DFT results

W2Nb2GeSi7 in P4mm
functional: PET-MAD-S 1.6 (machine-learned potential)
K$_0$: 175 GPa

Sr$_2$MgAs$_2$ in Cmc2$_1$
functional: r2SCAN+D3(BJ)
computed lowest direct band-gap energy E$_{dir}$: 1.660 eV

HfTiO$_4$ in I4$_1$md, under uniaxial strain of +2.4% in the [001] direction
functional: HSE06+BSE
binding energy of the lowest zero-momentum exciton: 0.572 eV
E$_X$ (lowest bright state): 3.503 eV
BSE refractive index at 589 nm: 2.404
experiment: HfTiO4 (orthorhombic, Pbcn): refractive index = 2.2 (film, at 550 nm, annealed, XPS Hf:Ti 0.38:0.62)

Li$_3$PSe$_4$ in I$\bar{4}$2m
functional: MACE-MPA-0 (machine-learned potential)
volume per atom: 24.2 Å³ per atom